Simulation summary

GGA-PBE gives NbRh in P4/mmm a resistivity–mean free path product in the basal plane of 5.864 10⁻¹⁶ Ω m² and a ρ0 × λ (∥ c) of 5.673 10⁻¹⁶ Ω m².
GGA-PBEsol gives AgCuAl2 in P3m1 a resistivity–mean free path product in the basal plane of 10.83 10⁻¹⁶ Ω m² and a ρ0 × λ (∥ c) of 11.37 10⁻¹⁶ Ω m².
GGA-PBE gives FePt2Ni in P4/mmm a resistivity–mean free path product in the basal plane of 8.149 10⁻¹⁶ Ω m² and a ρ0 × λ (∥ c) of 9.309 10⁻¹⁶ Ω m².
GGA-PBEsol predicts that NbTaC2 in R3m has a resistivity–mean free path product in the basal plane of 10.61 10⁻¹⁶ Ω m² and a ρ0 × λ (∥ c) of 10.62 10⁻¹⁶ Ω m².